r2SCAN+D3(BJ) predicts that Bi at the Te position (Bi_Te) (2-fold site) in monoclinic Sb2STe2 [No. 12] (dopant: Bi, 12.5%) has a lattice parameter a of 15.88 Å, a cell length b of 4.155 Å, a c of 9.049 Å, an average distance from the dopant site to its 2 nearest neighbors of 2.986 Å and a ΔV_atom/V_atom of -2.435 %.
PBEsol gives orthorhombic GaAgCa2 [No. 38] a lattice parameter a of 4.539 Å, a cell length b of 4.072 Å, a c of 11.13 Å, a density ρ of 4.162 g/cm³, an avg. NN distance rNN of 2.896 Å and a shortest interatomic distance of 2.691 Å.
r²SCAN predicts that Hg at the Na position (Hg_Na) in monoclinic Be2Na2O3 [No. 14] (on 1 of 8 sublattice sites) has a lattice parameter a of 4.959 Å, a cell length b of 5.256 Å, a c of 5.388 Å, an average distance from the dopant site to its 4 nearest neighbors of 2.447 Å and a ΔV_atom/V_atom of 3.738 %.
r²SCAN gives O at the N position (O_N) (3-fold site) in orthorhombic GaB2N3 [No. 44] (on 1 of 15 sublattice sites) a lattice parameter a of 2.766 Å, a cell length b of 8.259 Å, a c of 3.969 Å and a ΔV_atom/V_atom of 1.243 %.
PBE predicts that trigonal Al2Hf4CN [No. 164] has a lattice parameter a of 3.238 Å and a c of 14.30 Å.
r²SCAN gives rhombohedral ordered Hf1.5Zr0.5MoN3 [No. 146] a lattice parameter a of 5.245 Å and a c of 17.21 Å.
PBEsol gives monoclinic Al3YN4 [No. 8] a lattice parameter a of 21.47 Å, a cell length b of 3.252 Å, a c of 5.735 Å and a conventional unit cell angle β of 105.3 deg.
PBE gives trigonal ZrHf5N6 [No. 157] a lattice parameter a of 5.482 Å and a c of 5.459 Å.
LDA gives hexagonal AlTi4GeC2 [No. 187] a lattice parameter a of 3.026 Å and a c of 13.14 Å.
PBE predicts that O substituting for N (site 4 of 4) in WMo7N8 [P2/m] (12.5% O) has a lattice parameter a of 4.955 Å, a cell length b of 2.857 Å, a c of 11.54 Å, an average distance from the dopant site to its 6 nearest neighbors of 2.261 Å and a ΔV_atom/V_atom of 0.865 %.
PBEsol gives Ge substituting for In (site 1 of 2) in In2GaP3 [P3m1] (under +0.5% of biaxial strain in the (0001) plane ({111} on the underlying cubic axes), 1 in 8) a lattice parameter a of 4.073 Å, a c of 9.825 Å, an average distance from the dopant site to its 4 nearest neighbors of 2.400 Å and a ΔV_atom/V_atom of -0.906 %.
PBEsol predicts that cubic ordered KBr0.75Cl0.25 [No. 229] has a lattice parameter a of 7.780 Å, a density ρ of 3.044 g/cm³, an avg. NN distance rNN of 3.369 Å and an average bond length from Br to its 8 closest atoms of 3.369 Å.
PBE gives O substituting for N (4-fold site) in HgTiN2 [P3m1] (1 in 18) a lattice parameter a of 3.433 Å, a c of 5.806 Å, an average distance from the dopant site to its 4 nearest neighbors of 2.239 Å and a ΔV_atom/V_atom of 0.790 %.
PBEsol predicts that Zn at the Li position (Zn_Li) in orthorhombic VMgLiO4 [No. 63] (on 1 of 4 sublattice sites) has a lattice parameter a of 5.617 Å, a cell length b of 8.636 Å, a c of 6.231 Å, an average distance from the dopant site to its 4 nearest neighbors of 1.982 Å and a ΔV_atom/V_atom of 0.922 %.
PBE+D3(BJ) gives TiSnSe4 [P-3m1] (under +1% of biaxial strain in the (0001) plane) a lattice parameter a of 3.717 Å and a c of 11.76 Å.
PBE+D3(BJ) gives As at a substitutional site (As_Se) in trigonal Se (on 1 of 27 sublattice sites) a lattice parameter a of 4.069 Å, a c of 5.082 Å, an average distance from the dopant site to its 2 nearest neighbors of 2.469 Å and a ΔV_atom/V_atom of -2.457 %.
PBE predicts that trigonal Nb2BiSbS4 [No. 164] has a lattice parameter a of 3.387 Å and a c of 17.43 Å.
r²SCAN predicts that chalcopyrite SnBeAs2 has a lattice parameter a of 5.612 Å, a c of 11.29 Å, a density ρ of 5.182 g/cm³, an avg. NN distance rNN of 2.363 Å and a shortest interatomic distance of 2.278 Å.
PBEsol gives Al substituting for Ge (site 1 of 2) in 4H-Ge [P63/mmc] (1 in 32) a lattice parameter a of 4.010 Å, a c of 13.19 Å, an average distance from the dopant site to its 4 nearest neighbors of 2.449 Å and a ΔV_atom/V_atom of -0.167 %.
PBEsol predicts that Si substituting for N in In2AsN [P-4m2] (12.5% Si) has a lattice parameter a of 3.964 Å, a c of 5.565 Å, an average distance from the dopant site to its 4 nearest neighbors of 2.624 Å and a ΔV_atom/V_atom of 3.353 %.
PBEsol predicts that monoclinic ordered Al0.8Ga0.2As [No. 8] has a lattice parameter a of 6.945 Å, a cell length b of 4.026 Å, a c of 16.52 Å, a density ρ of 4.009 g/cm³, an avg. NN distance rNN of 2.456 Å and an average bond length from Al to its 4 closest atoms of 2.459 Å.
PBEsol predicts that N substituting for S in FeIn2S4 [I41/amd] (1 in 16) has a lattice parameter a of 7.345 Å, a c of 10.41 Å, an average distance from the impurity site to its closest neighbour of 1.928 Å and a ΔV_atom/V_atom of -2.932 %.
PBEsol gives Ga at the Cd position (Ga_Cd) in orthorhombic CdYRbN2 [No. 25] (on 1 of 6 sublattice sites) a lattice parameter a of 4.159 Å, a cell length b of 4.162 Å, a c of 6.656 Å, an average distance from the dopant site to its 4 nearest neighbors of 2.056 Å and a ΔV_atom/V_atom of 0.608 %.
PBEsol predicts that Si2CGe [P3m1] has a lattice parameter a of 3.450 Å and a c of 17.71 Å.
r²SCAN predicts that Fe at the Zn position (Fe_Zn) (site 3 of 5) in monoclinic Zn5MgO6 [No. 8] (dopant: Fe, 10%) has a lattice parameter a of 11.83 Å, a cell length b of 3.257 Å, a c of 7.638 Å, an average distance from the dopant site to its 4 nearest neighbors of 1.982 Å and a ΔV_atom/V_atom of 0.582 %.
PBEsol predicts that tetragonal ordered Ge0.75Si0.25 [No. 115] has a lattice parameter a of 3.963 Å and a c of 5.600 Å.
PBEsol gives InGaPSb [R3m] (under -0.75% of biaxial strain in the (0001) plane (on the ordered crystal's own axes)) a lattice parameter a of 4.207 Å and a c of 20.82 Å.
PBEsol predicts that monoclinic WTa [No. 12] has a lattice parameter a of 10.17 Å, a cell length b of 3.198 Å, a c of 6.462 Å, a density ρ of 18.29 g/cm³, an avg. NN distance rNN of 2.753 Å and a conventional unit cell angle β of 109.1 deg.
PBE predicts that Ge at the Al position (Ge_Al) (next to 2 Ag, 6 Al and 4 Cu) in monoclinic Al2CuAg [No. 10] (doped with 25% germanium, biaxially strained by +2.4% in the ordered crystal's own (001) plane) has a lattice parameter a of 4.741 Å, a cell length b of 2.969 Å, a c of 4.899 Å, an average distance from the dopant site to its 12 nearest neighbors of 2.830 Å and a ΔV_atom/V_atom of 1.428 %.
PBE predicts that Hf at the Ta position (Hf_Ta) in rhombohedral TaVC2 [No. 166] (dopant: Hf, 25%) has a lattice parameter a of 3.089 Å, a c of 14.97 Å, an average distance from the dopant site to its 6 nearest neighbors of 2.240 Å and a ΔV_atom/V_atom of 1.212 %.
r²SCAN predicts that C at the Ge position (C_Ge) (next to 4 Ge) in orthorhombic ordered Si0.5Ge0.4Sn0.1 [No. 44] (on 1 of 20 sublattice sites) has a lattice parameter a of 3.949 Å, a cell length b of 3.953 Å, a c of 28.10 Å, an average distance from the dopant site to its 4 nearest neighbors of 2.080 Å and a ΔV_atom/V_atom of -2.334 %.
PBE predicts that cubic TiSnBa2O6 [No. 225] has a lattice parameter a of 8.192 Å.